First-principles data

## a-InGaZnO₄ cooled at a rate of 3 × 10¹² K/s, Zn atom (bonded to 4 O; 3.65 Å from the defect) at interstitial H (charge -1; as a hydroxyl; nearest metals Zn at 2.5 Å, Ga at 2.7 Å, Ga at 2.8 Å, Zn at 2.8 Å and In at 2.9 Å)
LAK on r2SCAN geometries results
remark: such values missed their lab check; a learned potential made the glass; metals trap two of the electrons, and in HSE06 such forms are almost never as stable as charge +1
C_Q(⁶⁷Zn): -11.3 MHz